First-principles data

[r²SCAN] La3NdNi4 (space group P3m1), interstitial H (remark: 4f moments left out): H binding energy (one added atom) = 0.95 eV, effective volume of one added hydrogen atom = 0.9 Å3, Δμ_tot of the cell upon incorporation of a single H atom = -0.25 μB
[r2SCAN+rVV10] ZnBeTe2 (space group Pna21), interstitial H: H binding energy (one added atom) = -1.94 eV, effective volume of one added hydrogen atom = 3.7 Å3, Δμ_tot of the cell upon incorporation of a single H atom = 0.00 μB
[r²SCAN] NiP3 (space group Im-3), H interstitial: H binding energy (one added atom) = -0.63 eV, effective volume of one added hydrogen atom = 2.7 Å3, Δμ_tot of the cell upon incorporation of a single H atom = 0.00 μB
[r²SCAN] Pd4Zr4Sc3 (space group I4/mmm), H interstitial: H binding energy (one added atom) = 1.08 eV, effective volume of one added hydrogen atom = 2.1 Å3, Δμ_tot of the cell upon incorporation of a single H atom = -0.81 μB
[r²SCAN] Pt2USr (space group Pmmn), H interstitial: H binding energy (one added atom) = 0.45 eV, effective volume of one added hydrogen atom = 5.2 Å3, Δμ_tot of the cell upon incorporation of a single H atom = 0.03 μB
[r²SCAN] Ni7Be5 (space group P-3m1), interstitial H: H binding energy (one added atom) = -0.54 eV, effective volume of one added hydrogen atom = 3.0 Å3, Δμ_tot of the cell upon incorporation of a single H atom = 0.00 μB
[r²SCAN] V-phase AlSc2Si2, H interstitial: H binding energy (one added atom) = -0.30 eV, effective volume of one added hydrogen atom = 0.1 Å3, Δμ_tot of the cell upon incorporation of a single H atom = 0.00 μB
[r²SCAN] Nb2Cu (space group Fmmm), interstitial H (remark: in a cell of 12 atoms): H binding energy (one added atom) = 0.41 eV, effective volume of one added hydrogen atom = 2.6 Å3